Computed values

CaSnGeP2 (R3m)
functional: PET-OMat-S (machine-learned potential)
remark: doubtful: it includes the strain energy of another functional's geometry
energy of mixing from CaGe2P2 and CaSn2P2 in the R-3m structure: 6.378 meV/atom

Ca3Sn5GeP6 (Cm)
functional: HSE06 hybrid DFT
remark: doubtful: it includes the strain energy of another functional's geometry
energy of mixing from CaGe2P2 and CaSn2P2 in the R-3m structure: 4.704 meV/atom